DFT results

Task: estimate the r2SCAN result for La2Fe17C2 [C2/m, monoclinic].
Answer: avg. Bader vol. (La) 19.7 Å^3, avg. Bader vol. (Fe) 13.0 Å^3 and avg. Bader vol. (C) 10.3 Å^3

Task: estimate the r²SCAN+rVV10 result for Y8Si3PTe3 [R-3m, rhombohedral].
Answer: occupied Te 5s band centre relative to E_F -12.14 eV, number of 5p electrons per tellurium atom in filled states 4.5 and occupied Te 5p band centre relative to E_F -3.79 eV

Q: What does r2SCAN give for Fe2RhGa [F-43m]?
A: The volume dependence of the magnetic moment, ∂ln m/∂ln V is 1.02 and the bulk modulus B is 173 GPa.

Task: estimate the r2SCAN result for CrRh3Pt2 [Cmmm, orthorhombic].
Answer: Cr 3d partial density of states at the Fermi level per eV per Cr atom 0.99, Rh 4d partial density of states at the Fermi level per eV per Rh atom 1.27 and Pt 5d partial density of states at the Fermi level per eV per Pt atom 0.94